In2Al2Sb3As (R3m) by MACE-MPA-0 (machine-learned potential) => lowest q = 0 optical phonon frequency ν_opt (minus sign if imaginary) 31.39 cm⁻¹
gallium tin antimonide GaSnSb (P-3m1) by HSE => G_VRH 29.11 GPa, Hill Young's modulus E_H 72.38 GPa, elastic tensor component C11 87.14 GPa, elastic tensor component C12 26.74 GPa, elastic tensor component C13 23.85 GPa, elastic tensor component C33 100.2 GPa
Zn4SSeTe2 (R3m) by r²SCAN (remark: without LO-TO splitting) => ω_max(Γ) 306 cm⁻¹
cadmium molybdenum nitride CdMoN2 (P6_3/mmc) by HSE => density of states N(E) averaged over approximately E_F ± 0.2 eV 0.025 states/eV per atom